According to r2SCAN meta-GGA, Mg3CdO4 [I4/mmm] has an average volume per atom of 10 Å³ per atom.
According to r²SCAN+rVV10, CsBa6Ti3Ru2O18 [P-3m1] has an average volume per atom of 15 Å³ per atom.
According to r2SCAN meta-GGA, ordered CoGe0.25Si1.75 [Fd-3m, No. 227] has an average volume per atom of 13 Å³ per atom.
According to r²SCAN+rVV10, KBa2Si [Cmcm] has an average volume per atom of 52 Å³ per atom.
At the r2SCAN meta-GGA level, CdSnO2(OH)2 [Cm, No. 8] shows an average volume per atom of 11 Å³ per atom.
At the r2SCAN meta-GGA level, Fe24TeS47 [Pm, No. 6] shows an average volume per atom of 14 Å³ per atom.
At the r2SCAN meta-GGA level, La2LuGa4AlO12 [Ibca, No. 73] shows an average volume per atom of 12 Å³ per atom.
According to r2SCAN meta-GGA, LiAl7O2N6 [P2/m, No. 10] has an average volume per atom of 10 Å³ per atom.
At the r2SCAN meta-GGA level, Ca2AlAsO6 [P21/c, No. 14] shows an average volume per atom of 10 Å³ per atom.
At the HSE06 hybrid DFT level, SrMg23O24 [Cmmm] shows an average volume per atom of 10 Å³ per atom.
At the r2SCAN meta-GGA level, BaPa3N3Te [P4/nmm, No. 129] (no spin) shows an average volume per atom of 23 Å³ per atom.
According to r²SCAN+rVV10, MgBeF4 [P3121, No. 152] has an average volume per atom of 12 Å³ per atom.
At the r²SCAN+rVV10 level, Ag7Hg4AlSn3TcTe8Se8 [P1, No. 1] shows an average volume per atom of 30 Å³ per atom.
At the r²SCAN+rVV10 level, Hf5Pt2Cu3In3Sn2 [P63mc, No. 186] shows an average volume per atom of 19 Å³ per atom.
According to r2SCAN meta-GGA, Ti2Co2GeTe [Pmc21, No. 26] has an average volume per atom of 15 Å³ per atom.
According to GGA-PBEsol, Sc3C2F [Cmcm, No. 63] has an average volume per atom of 12 Å³ per atom.